DFT results

| compound | system | functional | remark | solute contribution to the specific grain boundary resistance [fΩ m²] | resistance–area product (RA) [fΩ m²] | 1 − T̄ (T̄ = mean electron transmission probability) [%] | G/A (Landauer) [×10¹⁵ S/m²] |
|---|---|---|---|---|---|---|---|
| cobalt incorporated on the aluminum sublattice at the Σ5 (210) symmetric tilt grain boundary about [001] in CsCl-type RuAl | 0.84 at/nm² of solute | LDA + Landauer transport | the same calculation in r2SCAN missed its lab check on pure metals' clean boundaries; what a magnetic solute adds depends strongly on the functional; the functionals differ on the solute's moment; may not be converged | 0.060 | 1.74 | 70.0 | 0.4019 |
| Ti at the [001] Σ17 (410) symmetric tilt GB in fcc Cu | Cu-site substitution, solute areal density 1.26 nm⁻² | r²SCAN + Landauer transport | this method missed its lab check on pure metals' clean boundaries; what a magnetic solute adds depends strongly on the functional; the functionals differ on the solute's moment; may not be converged | 0.153 | 0.282 | 24.3 | 0.8602 |
| Mn-containing (21$\bar{3}$1) twin boundary (TB) in HCP Ru | Ru-site substitution, solute areal density 1.07 nm⁻² | r²SCAN + Landauer transport | this method missed its lab check on pure metals' clean boundaries; what a magnetic solute adds depends strongly on the functional; may not be converged | 0.036 | 0.803 | 54.9 | 0.6840 |
| manganese-containing Σ = 3 (112)[1$\bar{1}$0] symmetrical tilt boundary in face-centred cubic Rh | Rh-site substitution, solute areal density 5.65 nm⁻² | r²SCAN + Landauer transport | this method missed its lab check on pure metals' clean boundaries; the solute hardly binds there; the solute's site lies off the boundary plane; what a magnetic solute adds depends strongly on the functional; may not be converged | 0.222 | 0.589 | 57.7 | 0.9789 |
| Ni substituting for Co at the Σ5 (310)[001] symmetric tilt grain boundary in fluorite CoSi2 | 1.12 solute atoms per nm² | LAK + Landauer transport | the same calculation in r2SCAN missed its lab check on pure metals' clean boundaries; a lower structure may exist; may not be converged | 0.060 | 2.53 | 66.6 | 0.2632 |
| NiAl (CsCl structure) Σ3 (111)[1$\bar{1}$0] STGB containing Co substituted for Ni | 3.52 at/nm² of solute | PBEsol + Landauer transport | the same calculation in r2SCAN missed its lab check on pure metals' clean boundaries; what a magnetic solute adds depends strongly on the functional; the functionals differ on the solute's moment; may not be converged; its magnetic state is unsure | 0.108 | 0.787 | 46.0 | 0.5851 |
| Mo-decorated Σ3 (112)[1$\bar{1}$0] coherent twin boundary of bcc W | W-site substitution, solute areal density 8.13 nm⁻² | PBEsol + SOC + Landauer transport | the same calculation in r2SCAN missed its lab check on pure metals' clean boundaries; the functionals differ widely on the added resistance; may not be converged | -0.030 | 1.16 | 47.5 | 0.4103 |
| fcc Al Σ13 (510)[001] symmetric tilt GB with Mg at the boundary | Al-site substitution, solute areal density 2.46 nm⁻² | LAK + Landauer transport | the same calculation in r2SCAN missed its lab check on pure metals' clean boundaries; may not be converged | 0.025 | 0.330 | 32.1 | 0.9714 |
| ruthenium as an impurity at the Σ = 11 (113) symmetrical tilt boundary about [1$\bar{1}$0] in b.c.c. molybdenum | Mo-site substitution, solute areal density 1.01 nm⁻² | r²SCAN + Landauer transport | this method missed its lab check on pure metals' clean boundaries; may not be converged | 0.029 | 0.886 | 51.9 | 0.5860 |
| interstitial C at the (101) twin boundary in MnP-type NiSi | 0.99 solute atoms per nm² | LAK + Landauer transport | the same calculation in r2SCAN missed its lab check on pure metals' clean boundaries; a lower structure may exist; may not be converged | 0.4 | 2.15 | 57.1 | 0.2654 |
| Mg substituting for Al at the Σ5 (310)[001] symmetric tilt grain boundary in θ-CuAl2 | 1.1 solute atoms per nm² | LAK + Landauer transport | the same calculation in r2SCAN missed its lab check on pure metals' clean boundaries; may include another fault beside the boundary; may not be converged | 0.032 | 0.556 | 33.6 | 0.6039 |
| Mg at the coherent twin boundary of a Σ3 (111)[1$\bar{1}$0] symmetric tilt bicrystal of fcc Ir | Ir-site substitution, solute areal density 5.21 nm⁻² | PBEsol + Landauer transport | the same calculation in r2SCAN missed its lab check on pure metals' clean boundaries; may not be converged | 0.577 | 0.673 | 56.3 | 0.8373 |